Calculations on C4H6O3 (P21/c) with r2SCAN+rVV10 yield a formation enthalpy of -0.5 eV/atom. With DFT-r2SCAN, we obtain for the S interstitial in Hf5Si3 (P6_3/mcm, #193) an Eb of one added S atom of 3.48 eV, a volume occupied by a single inserted S atom of 9.2 Å^3 and a difference in total cell magnetic moment (with minus without one interstitial S atom) of 0.00 μB. With the study of doping limits (r2SCAN, against HSE06's band edges), we obtain for wurtzite-stannite Cu2CdGeS4 (Pmn21) an n-type dopability limit below the conduction-band minimum (CBM) of 0.61 eV, an E_pin(p-type) − E_VBM of 0.17 eV and a max(n-type doping limit below CBM, p-type doping limit above VBM) of 0.61 eV. With DFT-r2SCAN, we obtain for Sr2PbO4-type Cd2SnO4 an electronic part of the relative permittivity (εel) of 4.73, a wavenumber of the lowest optical phonon at the Γ point of 77 cm⁻¹ and a highest zone-centre vibrational frequency including the LO shift of 610 cm⁻¹.